Calculated properties

Q: What does r2SCAN+U give for FeGd3O6 (space group Cmc21, no. 36)?
A: The modulus of rigidity is 60 GPa and the Young's modulus E is 159 GPa.

Task: estimate the r²SCAN result for AgAu (space group R-3m, no. 166).
Answer: modulus of rigidity 27 GPa and Young's modulus E 75 GPa

Q: What does r2SCAN+rVV10 give for Cu(SCN)2 (space group P-1)?
A: The modulus of rigidity is 11 GPa and the Young's modulus E is 29 GPa.

Q: What does r2SCAN+rVV10 give for In31MnS32Te16 (space group Cm, no. 8)?
A: The modulus of rigidity is 13 GPa and the Young's modulus E is 32 GPa.

Task: estimate the r²SCAN result for NiY2 (space group C2/m, no. 12).
Answer: modulus of rigidity 25 GPa and Young's modulus E 66 GPa

Task: estimate the r²SCAN result for AlHoNi (space group P-62m, no. 189).
Answer: modulus of rigidity 37 GPa and Young's modulus E 99 GPa

Task: estimate the r2SCAN+rVV10 result for AlTiZr (space group P63/mmc, no. 194).
Answer: modulus of rigidity 70 GPa and Young's modulus E 175 GPa

Q: What does r²SCAN give for TiVB4 (space group P6/mmm)?
A: The modulus of rigidity is 262 GPa and the Young's modulus E is 598 GPa.